Computed values

formula; symmetry; functional; result
CdK2SiS4; I-42m; HSEsol; "calculated least direct gap 4.22 eV; density 3.07 g/cm³; energy above competing phases 27 meV/atom"
thallium antimony ditelluride (TlSbTe2); R-3m; r2SCAN; calculated least direct gap 0.32 eV
BiNaCs2O4; P2_1/m; PBE; calculated least direct gap 1.66 eV
NaAgO2; P21/c; r2SCAN; calculated least direct gap 1.11 eV